| compound | system | theory | remark | result |
|---|---|---|---|---|
| amorphous Al₂O₃ surface at a coverage of 7.2 OH per nm² | C atom (bonded to H and 2 O) of intact adsorbed HCOOH, coverage 0.90 × 10¹⁴ cm⁻² | r²SCAN ΔSCF on r²SCAN+rVV10 geometries | not checked against measurements; one small patch, and a learned potential made the glass; the surface is metastable, as it has a lower form; at best metastable, as a reacted form is lower; less sure, as electrons probably drifted into a level that the hole pulls down | E_B(C 1s) − E_B(C 1s of gaseous HCOOH, site bonded to H and 2 O) -0.62 eV; final-state (screening) part of the C 1s shift (relative to C bonded to H and 2 O in gaseous HCOOH) -1.71 eV |
| amorphous oxide with a metal composition of In:Ga:Zn = 4:2:3 | In atom (bonded to 5 O at 2.03 to 2.31 Å), pristine, quenched model 4 | r2SCAN | such values missed their lab check, which had only other elements; a learned potential made the glass | ¹¹⁵In nuclear quadrupole coupling constant (C_Q) 237 MHz; η_Q 0.83 |
| w-GaN:Er with Er at 16.7% of cation sites | zero pressure, one Ga₄₀Er₈N₄₈ SQS | HSE06 | not checked against measurements | unit-cell dimension a 3.288 Å; unit-cell edge c 5.249 Å |
| O adatom on free-standing monolayer MoSi₂N₄ | - | r²SCAN+rVV10 | such values missed their lab check | (1+/0) CTL above the VBM -0.44 eV; (1+/0) CTL below the CBM 2.34 eV; ε(+1/0) vs. vacuum -5.91 eV; (0/1-) CTL above the VBM 0.48 eV; (0/1-) CTL below the CBM 1.43 eV; ε(0/-1) vs. vacuum -5.00 eV |
| HF attack on a SiH₂(OH)-Ge(SiH₃)₃ cluster representing SiGe with Si–Ge bond rupture in aqueous medium | 3 additional explicit H₂O, etchant at 1 mol L⁻¹, associative reaction path | ωB97M-V/C-PCM//B3LYP-D4 | this method missed its lab check; ωB97M-V's barriers for Ge and SiGe are far above those from measured etch rates | Gibbs free energy barrier at 25 °C (largest rise from the reactants or any preceding minimum) 66.2 kJ mol⁻¹; log10 of the Eyring rate constant per bond (s⁻¹) at 25 °C and 1 M etchant 1.2 |
| gaseous SnCl3(OtBu) | name: (tert-butoxo)trichlorotin | binary-encounter-Bethe (BEB) theory on Hartree-Fock orbitals with an ωB97M-V threshold | not checked against measurements | ⟨σ_ion v⟩ for Maxwellian electrons at kT_e = 2 eV 2.5e-16 m³/s; ⟨σ_ion v⟩ for Maxwellian electrons at kT_e = 3 eV 2.8e-15 m³/s; ⟨σ_ion v⟩ for Maxwellian electrons at kT_e = 5 eV 2.3e-14 m³/s; ⟨σ_ion v⟩ for Maxwellian electrons at kT_e = 10 eV 1.4e-13 m³/s |
| (1̄11)-oriented monoclinic ZrO₂ after surface hydroxylation (4.5 × 10¹⁴ OH/cm² in bridging sites) | C atom (bonded to H and 2 C; one of 3 alike) of intact adsorbed pyridine, coverage 0.75 × 10¹⁴ cm⁻² | PBEsol ΔSCF on r²SCAN+rVV10 geometries | not checked against measurements | core-level C 1s binding-energy shift (relative to C bonded to H and 2 C in gaseous pyridine, 1.39 and 1.39 Å from its heavy neighbours) -0.41 eV |
| cubic zinc-blende Al₀.₈₃Sc₀.₁₇N with 8.33% of the cations substituted by Gd | zero pressure, one Al₃₆Sc₈Gd₄N₄₈ SQS | LDA | not checked against measurements | relative energy (wurtzite phase = 0) 82.2 meV per formula unit |
| clean Co(0001) | ordered monolayer of the amine C12H27N (R-NH2 → RNH2*, R = dodecyl), 1-molecule cell, 3.81 molecules/nm² | optB88-vdW on rev-vdW-DF2 geometries | not checked against measurements; uncertain by about 0.2 μB | adsorbate-induced shift in the spin moment of the FM slab -0.2 μB per molecule |
| dissociation of gaseous HfF₂(OH) into HfF₂ and OH | - | B2GP-PLYP-D3(BJ)//ωB97X-D3(BJ) | not checked against measurements; the spin-orbit correction may lower a closed shell slightly too much | bond strength (BDE, 0 K) 5.57 eV |
| bare TiN(100) slab | reaction [C5H7O2]* + Mo(C6H6)2 → [C5H7O2]Mo(C6H6)* + C6H6 at a full inhibitor layer of acetylacetone (enol) (bound by Hacac → C5H7O2* + ½ H2; 3.4 per nm²), less one molecule per cell,, simulation cell cross-section 1.78 nm² | rev-vdW-DF2//r²SCAN+rVV10 | not checked against measurements; a structure isn't fully relaxed; the top may be a constrained point on the way into the layer | E_TS − E(separated reactants) 1.36 eV |
| substitutional N on the O site in amorphous In-Ga-O (In:Ga = 1:5) | at the oxygen site whose three bonds to gallium measured 1.84, 1.90 and 1.98 Å before defect formation | HSE06 | a learned potential made the glass; not checked against measurements, and a related check on crystals missed; a single hole may be bound too weakly; one site in one model | (1+/0) CTL below the CBM 0.86 eV; (1+/0) CTL above the VBM 2.33 eV |
| the reaction cyclo[C(CHCH3)CCHCHCH]* → cyclo[C(CCH3)CCHCHCH]* + H* on Si-terminated NiSi2(111) | - | optB88-vdW//rev-vdW-DF2 | not checked against measurements | energy of reaction with all species adsorbed separately 0.44 eV |
| yttrium-doped AlN, hexagonal BN-like polymorph with planarity enforced, 16.7% cation-site doping | epitaxial constraint: wurtzite-phase (0001), biaxial strain 0%, single quasirandom configuration, Al₄₀Y₈N₄₈ | r²SCAN+rVV10 | - | effective number of nearest neighbors of Al 3.4; mean bond distance of Al to its bonded neighbours 1.838 Å; effective number of nearest neighbors of Y 4.4; mean bond distance of Y to its bonded neighbours 2.169 Å; effective number of nearest neighbors of N 3.1; mean bond distance of N to its bonded neighbours 1.853 Å |
| complexation reaction [Co(H₂O)₆]³⁺ + C₂O₄²⁻ = [Co(C₂O₄)(H₂O)₄]⁺ + 2 H₂O in water | ligand, in any protonation state: oxalate | r²SCAN-D4/SMD//B3LYP-D4 with 12 explicit outer waters | the same calculation in ωB97M-V/SMD missed its lab check; the method's mean absolute error on like measurements is 1.9 log units | log₁₀ K_bind (25 °C) 15.6 |
| C₂H₅* → CH₃* + CH₂* on the Sc/Si-terminated ScSi(010) surface (lattice parameters c < a < b) | - | r²SCAN+rVV10//rev-vdW-DF2 | the same calculation in rev-vdW-DF2 missed its lab check | forward activation barrier from the adsorbed reactant 2.19 eV |